Simulation summary

Within LDA, 3R-WS$_{2}$ is found to have an electron band mass of 0.49 mₑ.

Within PBEsol, rhombohedral K$_{2}$Na$_{3}$CuSb$_{2}$ (#160) is found to have an electron band mass of 0.16 mₑ.